{"formula": "Co3BeSi4", "sg": "P4/mmm", "xc": "PBEsol", "volume [Å³/atom]": 11}
{"formula": "TeSe2", "sg": "P-3m1, no. 164", "xc": "vdW-DF-cx", "volume [Å³/atom]": 26}